Computed values

Zr₃VO₈ (No. 71) by PET-OMat-S (machine-learned potential) (remark: without LO-TO splitting) -> ω_max(Γ) 751 cm^-1
PtPd₂Ni₃Si₃ (No. 38) by MACE-MPA-0 (machine-learned potential) (remark: without LO-TO splitting) -> ω_max(Γ) 361 cm^-1